Simulation summary

According to DFT (PBEsol), CaPr2S3 (space group #164) has a density of states within about 0.2 eV of the Fermi level of 2.063 states/eV per atom, a spin polarisation near the Fermi level of 86.26 % and a largest spin moment on one atom of 2.075 μB. At the HISS level, MgAgCu2 (space group #123) shows a density of states within about 0.2 eV of the Fermi level of 0.222 states/eV per atom and a mean Fermi velocity of 14.16 10⁵ m/s. At the hybrid DFT (HSE06) level, YRuAl (space group #189) shows a density of states within about 0.2 eV of the Fermi level of 0.440 states/eV per atom, a shear modulus (Hill average) of 38.27 GPa, a Young's modulus (Hill average) of 103.6 GPa, an elastic constant C11 of 159.2 GPa, an elastic constant C12 of 83.52 GPa and an elastic constant C13 of 106.2 GPa. At the hybrid DFT (HSE06) level, RuSn2 (space group #140) (ε_biax = +2% in the (110) plane) shows a density of states within about 0.2 eV of the Fermi level of 0.472 states/eV per atom, an energy relative to the unstrained cell of 12.18 meV/atom and a mean in-plane stress, positive in tension of 4.848 GPa. According to optB88-vdW, Ta3W2Ru (space group #123) has a density of states within about 0.2 eV of the Fermi level of 0.547 states/eV per atom. According to vdW-DF, D019 Ni3In (ε_biax = +4.5% in the (11-20) plane) has a density of states within about 0.2 eV of the Fermi level of 1.468 states/eV per atom and a largest spin moment on one atom of 0.003 μB. At the SCAN level, VRuPtPd (space group #47) (lattice parameters set to TaRuPtPd values) shows a density of states within about 0.2 eV of the Fermi level of 0.987 states/eV per atom and a mean Fermi velocity of 2.936 10⁵ m/s. At the HSEsol level, ordered Hf0.25Zr0.75B (space group #8) shows a density of states within about 0.2 eV of the Fermi level of 0.413 states/eV per atom.